[DFT-r2SCAN] Li7CmO6 [No. 1]: electron mass (at 4° from c) = 2.9 m_e, electron mass (at 25° from the normal to the ac plane) = 8.2 m_e, electron mass (at 17° from [11−1]) = 25 m_e
[DFT-r2SCAN] VCrAl [No. 12]: electron mass (along b) = 1.3 m_e, electron mass (at 4° from [10−1]) = 3.4 m_e, electron mass (at 21° from the normal to the ab plane) = 4.9 m_e
[DFT-r2SCAN] Tl2Cu2ZrS4 [No. 12]: electron mass (along b) = 0.34 m_e, electron mass (at 21° from c) = 0.59 m_e, electron mass (at 7° from [101]) = 3.2 m_e
[DFT-r2SCAN] Er2B2O5Cl2 [No. 55]: electron mass (along c) = 1.1 m_e, electron mass (along a) = 1.4 m_e, electron mass (along b) = 2.0 m_e
[DFT-r2SCAN] Li4Zn(NH2)6 [No. 20]: electron mass (along b) = 0.48 m_e, electron mass (along c) = 0.54 m_e, electron mass (along a) = 0.55 m_e
[DFT-r2SCAN] Bi4(BO3)4(O2) [No. 2]: electron mass (at 8° from [1−1−1]) = 0.83 m_e, electron mass (at 15° from [1−11]) = 1.6 m_e, electron mass (at 25° from [111]) = 6.7 m_e
[r2SCAN+U] TlSr3NiO6 [No. 15]: electron mass (at 3° from a) = 2.8 m_e, electron mass (along b) = 2.9 m_e, electron mass (at 3° from the normal to the ab plane) = 43 m_e
[r2SCAN+rVV10] Mg5MnSb4 [No. 156]: electron mass (in the ab plane) = 0.43 m_e, electron mass (along c) = 0.36 m_e
[r2SCAN+rVV10] Cs5PtO2Se [No. 123]: electron mass (in the ab plane) = 12 m_e, electron mass (along c) = 4.5 m_e
[DFT-r2SCAN] Zr2NiPtSn2 [No. 6]: electron mass (at 13° from the normal to the bc plane) = 0.55 m_e, electron mass (along b) = 0.95 m_e, electron mass (at 13° from c) = 1.1 m_e
[r2SCAN+rVV10] C9H7NO4Zn [C2/c]: electron mass (at 5° from [10−1]) = 4.1 m_e, electron mass (at 16° from [101]) = 9.4 m_e, electron mass (along b) = 10 m_e
[DFT-r2SCAN] Eu2Mg(BO3)2 [No. 12]: electron mass (at 23° from [101]) = 0.86 m_e, electron mass (along b) = 0.98 m_e, electron mass (at 2° from [10−1]) = 1.4 m_e
[r2SCAN+rVV10] RbTiSe2S [No. 2]: electron mass (at 10° from a) = 0.86 m_e, electron mass (at 11° from the normal to the ab plane) = 2.2 m_e, electron mass (at 8° from the normal to the ac plane) = 14 m_e
[r2SCAN+U] Na3Fe2SnO6 [C2]: electron mass (along b) = 10 m_e, electron mass (along a) = 28 m_e
[r2SCAN+rVV10] KGaZrCl6 [No. 102]: electron mass (in the ab plane) = 9.8 m_e, electron mass (along c) = 6.2 m_e
[DFT-r2SCAN] K3GdNb2O8 [No. 164]: electron mass (in the ab plane) = 0.92 m_e, electron mass (along c) = 2.0 m_e
[r2SCAN+rVV10] RbScSiSe4 [P21/m]: electron mass (along b) = 0.65 m_e, electron mass (at 8° from a) = 1.4 m_e, electron mass (at 8° from the normal to the ab plane) = 11 m_e
[r2SCAN+rVV10] Li2CuPuCl8 [No. 2]: electron mass (along b) = 30 m_e
[r2SCAN+rVV10] C12H14N2S6 [No. 2]: electron mass (at 2° from b) = 2.2 m_e, electron mass (at 3° from the normal to the bc plane) = 25 m_e
[r2SCAN+rVV10] (ClO2)GeF5 [No. 20]: electron mass (along c) = 11 m_e, electron mass (along a) = 13 m_e
[r2SCAN+U] InUCl6 [No. 148]: electron mass (in the ab plane) = 23 m_e, electron mass (along c) = 36 m_e
[r2SCAN+rVV10] C16H16I2O14Zn2 [No. 5]: electron mass (along b) = 18 m_e, electron mass (at 17° from [101]) = 26 m_e
[DFT-r2SCAN] Ac2Mn2O3Se2 [No. 139]: electron mass (in the ab plane) = 0.81 m_e, electron mass (along c) = 6.7 m_e
[DFT-r2SCAN] titanium(IV) iodate [No. 2]: electron mass (at 25° from [101]) = 0.55 m_e, electron mass (at 15° from b) = 1.3 m_e, electron mass (at 20° from [10−1]) = 2.0 m_e